Simulation summary

formula & space group & system & theory & remark & result \\
\hline
cubic Sr2OsH6 & #225 & - & r2SCAN & - & V/N 12.3 A^3/atom \\
TaNb4Mo5 & P4/mmm & - & HSE06 & doubtful: it includes the strain energy of another functional's geometry & heat of formation -0.15 eV atom⁻¹ \\
Sr3Pd4Sb4 & Pmmm & neutral Sr-on-Sb antisite (3-fold site), 33-atom cell & r2SCAN+SOC & - & density of states N(E) averaged over approximately EF ± 0.4 eV 0.291 states/eV per atom \\
Heusler MnCo2Si & #225 & substitutional Ta impurity at the Co site, 1-in-16 replacement & HSE06 & doubtful: it includes the strain energy of another functional's geometry & substitution energy E_sub 2.56 eV \\
trigonal Mg3Ir2ZnSi2 & #156 & substitutional Mn impurity at the Mg site (next to 4 Ir, 4 Mg and 3 Si), 1-in-12 replacement & rVV10 & - & density of states N(E) averaged over approximately EF ± 0.4 eV 0.282 states/eV per atom; spin polarization near the Fermi level 6.68 %; net spin magnetization integrated over the cell 3.967 μB; highest spin magnetic moment among all atomic sites 3.678 μB \\
hexagonal RuCu & #187 & (11-20) facet, d_slab = 3.9 Å & r2SCAN & - & calculated band-gap energy 0.00 eV \\
tetragonal MgCdGe2P4 & #82 & substitutional Ag impurity at the Cd site, 1-in-5 replacement & r2SCAN+rVV10 & doubtful: the moment doesn't fit the electron count, so bands are partly filled on this k-mesh & calculated maximum gap around the Fermi energy 1.267 eV; calculated E_LUMO − E_HOMO 0.000 eV \\
orthorhombic ZnWSe4 & #30 & - & MS-PBEl & - & power reflection coefficient at 589 nm 53.23 %; n(589 nm) 2.373; optical constant k at λ = 589 nm 2.987; n(193 nm) 1.913; optical constant k at λ = 193 nm 1.638 \\
monoclinic YHf5N6 & #12 & (010) facet, d_slab = 9.6 Å & r2SCAN+SOC & doubtful: it includes the strain energy of another functional's geometry & γ_surf 3.16 J/m2 \\
Sr2PtPd3 & R-3m & neutral Pt vacancy, 24-atom cell & r2SCAN & - & mean radial displacement of the defect's first coordination shell (positive outward) 0.015 Å; maximum host-atom displacement Δr_max 0.040 Å \\
La2AuCu & Pmn21 & - & r2SCAN & - & length of lattice vector a 4.758 Å; b 7.646 Å; cell length c 5.802 Å; calculated density 8.470 g/cm³; ⟨dNN⟩ 2.957 Å; minimum atomic pair distance r_min 2.843 Å \\
trigonal ZrTi5C6 & #164 & - & AM05 & - & density of states N(E) averaged over approximately EF ± 0.4 eV 0.169 states/eV per atom \\
tetragonal PbSe2 & #140 & substitutional Mn impurity at the Pb site, 1-in-8 replacement & mBJ & - & net spin magnetization integrated over the cell 5 μB; highest spin magnetic moment among all atomic sites 4.320 μB \\
Ba2CN2I2 & C2/m & neutral I-on-C antisite, 28-atom cell & LDA & - & net spin magnetization integrated over the cell 1 μB; highest spin magnetic moment among all atomic sites 0.334 μB \\
La3AuZn2 & - & film, in (110) orientation,, slab thickness of about 8 Å & HSE06 & - & WF 3.10 eV \\
orthorhombic V6NiPt3 & #38 & - & PET-OMat-S (machine-learned potential) & - & heat of formation -0.37 eV atom⁻¹ \\